Calculated properties

r2SCAN shifted to the HSE06 gap gives Sr2Ge3O8 (C2/m) a refractive index at long wavelengths of 1.81, an electronic permittivity of 3.27, a refractive index at 589 nm of 1.83, a birefringence at long wavelengths of 0.026, a birefringence at 589 nm of 0.027 and a Abbe number of 51. r2SCAN shifted to the HSE06 gap gives HgAl2S4 (Fd-3m) a refractive index at long wavelengths of 2.53, an electronic permittivity of 6.41, a refractive index at 589 nm of 2.71, an onset of direct absorption at 1 per μm of 2.40 eV, a calculated onset above band gap of 0.03 eV and an onset of direct absorption at 10 per μm of 3.44 eV. r2SCAN+rVV10 shifted to the HSE06 gap predicts that Na5At4Cl (I4/mmm) has a refractive index at long wavelengths of 1.92, an electronic permittivity of 3.67, a refractive index at 589 nm of 1.98, a birefringence at long wavelengths of 0.007, a birefringence at 589 nm of 0.009 and a Abbe number of 19. r2SCAN+rVV10 shifted to the HSE06 gap predicts that CeCaRb2S4 (P2/m) has a refractive index at long wavelengths of 2.16, an electronic permittivity of 4.66, a refractive index at 589 nm of 2.33, a birefringence at long wavelengths of 0.185, a birefringence at 589 nm of 0.280 and an onset of direct absorption at 1 per μm of 2.55 eV.